{"compound": "hexagonal tantalum diboride", "space_group": "P6/mmm", "system": "diffusion of interstitial rhenium", "method": "r²SCAN", "magnetic moment of Re in the lowest-energy state [μ_B]": 0, "defect relaxation volume in the ground state [Å³]": 27.7, "shortest Re-B distance in the lowest-energy state [Å]": 1.99}
{"compound": "NiAl", "space_group": "Pm-3m", "system": "Re migration by the vacancy mechanism, on Ni's site, paired with a vacancy of Ni", "method": "r²SCAN", "transition-state rhenium magnetic moment [μ_B]": 0, "defect relaxation volume in the saddle-point configuration [Å³]": 5.7, "shortest Re-Al interatomic distance at the saddle point [Å]": 2.40}
{"compound": "hexagonal vanadium aluminium carbide", "space_group": "P6_3/mmc", "system": "diffusion of interstitial rhenium", "method": "r²SCAN", "magnetic moment of Re in the lowest-energy state [μ_B]": 0, "defect relaxation volume in the ground state [Å³]": 17.8, "shortest Re-Al distance in the lowest-energy state [Å]": 2.29, "shortest Re-V distance in the lowest-energy state [Å]": 2.49}